Simulation summary

Crystal  System  Theory  Remark  Solute segregation energy to the lowest-energy site from a substitutional site in bulk Cu (negative if bound) [eV]
grain-boundary P in fcc Cu (Σ17 symmetric tilt, (410) plane, [001] axis)  1 solute atom per 0.79 nm²  GGA-PBEsol  the same calculation in r2SCAN missed its lab check  -0.72